[derived from HSE06, and from the Bethe-Salpeter equation (on r²SCAN's bands, from G0W0's gap), with any spin-orbit correction] NaTeO₃ in R3, gap: G0W0: photon energy of the first bright exciton, with its try's spin-orbit shift = 2.42 eV